Simulation summary

r²SCAN+rVV10 gives Sc3S4 (Cmmm) a mean atomic volume of 19.7 Å3/atom.
DFT-r2SCAN gives ordered Na$_{0.5}$Li$_{0.5}$N (Pnma, orthorhombic) a mean atomic volume of 11.2 Å3/atom.
DFT-PBEsol predicts that Be$_4$Ni$_4$P (R3m, rhombohedral) has a mean atomic volume of 9.5 Å3/atom.
r²SCAN+rVV10 gives Sn$_2$Ir$_4$CaSb$_9$As (P1, triclinic) a mean atomic volume of 23.4 Å3/atom.